Calculated properties

r2SCAN+rVV10 gives polar o-Hf₀.₅Zr₀.₅O₂ with 6.25% of the cations replaced by La and 1.56% of the O sites left vacant as compensation ((111)-oriented film, ε = +2% (biaxial), one Hf₁₅Zr₁₅La₂O₆₃ special quasirandom structure, monodomain, x1 along the long cell axis, x3 along P referenced to fluorite) a frozen-ion piezoelectric constant e33 of 0.57 C m⁻², an ion-relaxation contribution to e33 of -2.02 C m⁻² and a clamped-ion C33 of 404 GPa.

transition-state theory on r2SCAN+rVV10 predicts that the reaction HfCp(OMe)3 → C8H13HfO3* + H* (by C-H scission; HfCp(OMe)3 = (cyclopentadienyl)trimethoxohafnium) at a full inhibitor layer of butanethiol (bound by BuSH → C4H9* + S* + ½ H2; 2.7 per nm²) on bare W(110) (1.48 nm² cell, gas at 10 Pa) (remark: not checked against measurements; assumes that the H is carried off; with estimated vibrations) has a log10 of the net rate per site in s⁻¹ at 150 °C, for this reaction in the absence of competing ones of -9.7, a log10 of the net rate per site in s⁻¹ at 250 °C, for this reaction in the absence of competing ones of -9.3 and a log10 of the net rate per site in s⁻¹ at 350 °C, for this reaction in the absence of competing ones of -8.9.

GGA-PBEsol gives HfO₂ with the monoclinic P21/c structure and 3.12% cationic substitution by Te (stress-free, Hf₃₁TeO₆₄ SQS supercell, one configuration) a ⟨ε^S⟩, static relative permittivity of 19.0, a minimum principal static dielectric constant (clamped, constant strain) of 15.8, an intermediate principal value of the clamped static dielectric tensor of 19.8 and a highest principal static k value at fixed strain of 21.3.

rev-vdW-DF2 gives the band of the Si-H stretch of SiH3 bonded to Si (2 modes per cell) at the reacting site after the step Si2H6(g) → Si2H5* + H* (at two bonded surface atoms (bare Ge and bare Ge)) on otherwise H-covered Si(110) (1.3 nm² cell) (remark: the product may have lower forms) a bond length averaged over the stretching bonds of 1.497 Å.

r²SCAN gives F_O in orthorhombic Hf₀.₅Zr₀.₅O₂ between TiN(111) electrodes with 5.6 extra O per nm² (orthorhombic Hf₀.₅Zr₀.₅O₂ side of interface 1, 7.1 Å from the outer electrode plane, site with 2 Hf and 1 Zr nearest neighbors, sheet density 6.3×10¹³ cm⁻²) (remark: one site in one model; not checked against measurements) a formation energy with the electron reservoir at the electrode Fermi level and F₂ and O₂ molecules as the atomic reservoirs of 0.86 eV.

HSE predicts that lanthanum on the zinc site (La_Zn) in Zn₂SnO₄ in P4₁22 (4c site, 4-fold coordinated by oxygen, average site–O distance 1.99 Å) has a r_min(La–O), charge state q = +1 of 2.20 Å and a displacement of La from the lattice site in charge state +1 of 0.05 Å.

r2SCAN+rVV10 predicts that MoO2Cl2 adsorbed on a full inhibitor layer of methanesulfonic acid (bound by MeSO3H → CH3SO3* + ½ H2; 5.9 per nm²) on bare Mo(110) (1.54 nm² cell) has a nearest-neighbour distance from the molecule's Mo to inhibitor O of 2.27 Å, a precursor Mo height above the top non-hydrogen atom of the undisturbed layer of 2.2 Å and a net QTAIM (Bader) charge of the adsorbed species of -0.30 e.

LAK predicts that YPdZn in Pnma (relaxed using the r2SCAN functional, b the shortest axis and c the longest) has a Sharvin conductance per unit area through the (001) plane of 0.262 ×10¹⁵ S/m², a Sharvin conductance per unit area through the (100) plane of 0.435 ×10¹⁵ S/m², a Sharvin conductance per unit area through the (010) plane of 0.597 ×10¹⁵ S/m², a Sharvin conductance per unit area through the (110) plane of 0.601 ×10¹⁵ S/m², a Sharvin conductance per unit area through the (101) plane of 0.372 ×10¹⁵ S/m² and a Sharvin conductance per unit area through the (011) plane of 0.543 ×10¹⁵ S/m².

B2GP-PLYP-D3(BJ)//ωB97X-D3(BJ) gives the gas-phase dissociative electron attachment e⁻ + Mo(MeCp) → Mo + MeCp⁻ (remark: not checked against measurements) a thermodynamic threshold energy at 0 K of 0.72 eV.

r2SCAN on HSE06 geometries gives tungsten on the silicon site (W_Si) in 4H-SiC (4H polytype, charge +1, spin 1/2, on the quasi-cubic site of Si, about Cs symmetry, nucleus: W with 4 C at 1.98 to 2.01 Å, part of the defect and with the most spin) (remark: transition-metal guests' couplings missed their lab check; the orbital term is left out, and may be large; the isotropic part lacks core polarization; in a test radical the isotropic part was over 25% off the all-electron value) a ¹⁸³W anisotropic HFCC (A∥ − A_iso)/2 of 20.0 MHz.

r2SCAN on r2SCAN+rVV10 geometries gives a surface O atom (bonded to 3 In, and to Hf of the adsorbate; 0.3 Å below the adsorbate-free surface's top heavy atom) beside the adsorbed product of the step O-H* + Hf(NMe2)4 → O-Hf(NMe2)3* + HNMe2 on hydroxylated bixbyite In2O3(111), with 3.4 bridging OH per nm² (coverage 0.56 per nm²) (remark: the product may have lower forms) a ground-state Bader charge of O of -1.31 e and a net Bader charge of the core-ionized oxygen atom, core-hole charge included of -0.82 e.

r²SCAN gives Pd₃In in Pm3̄m (at the r2SCAN equilibrium geometry) a resistivity–mean free path product, constant-λ approximation of 9.95 ×10⁻¹⁶ Ω m².